Computed values

| Compound | Symmetry | Theory | Remark | E_f [eV/atom] |
|---|---|---|---|---|
| ScRhPt2 | P4/mmm | r2SCAN | - | -0.99 |
| NiPbO3 | R3c | LDA | doubtful: it includes the strain energy of another functional's geometry | -1.22 |
| ordered HfSi0.75Ge0.25 | Pm | PBEsol | - | -0.85 |
| ordered Mg0.75Zn0.25Se | R-3m | BEEF-vdW | - | -1.03 |
| Sr2AgMg | P4/mmm | HSE06 | doubtful: it includes the strain energy of another functional's geometry | -0.12 |
| LaPdAl | P-6m2 | HSE06 | - | -0.85 |
| SrCaPCl | P3m1 | r2SCAN | - | -1.91 |
| Y2InN | P63/mmc | AM05 | doubtful: it includes the strain energy of another functional's geometry | -1.09 |
| BeMg3Te4 | P-43m | r2SCAN+D3(BJ)-ATM | - | -0.85 |
| Hg2PI2 | P-1 | LDA | - | -0.36 |
| MoPAs | C2/m | HSE06 | - | -0.46 |
| Ba2SrSO6 | Fm-3m | PBEsol | - | -2.30 |
| ZrCdGa2 | P4/mmm | MS-PBEl | - | -0.44 |
| ordered Rb1.5Na1.5As | R-3m | PBEsol | - | -0.29 |
| Sc2GaC | R3m | PET-MAD-S 1.6 (machine-learned potential) | - | -0.64 |
| Mn2Fe4Al3In3 | I4/mmm | PBEsol | - | 0.09 |